Calculated properties

Task: estimate the PBEsol result for tetragonal ScNb₅Sn₂ (space group P4̄m2, #115).
Answer: density 8.30 g/cm³, energy above competing phases 101 meV/atom and states at Fermi level 1.36 per eV per atom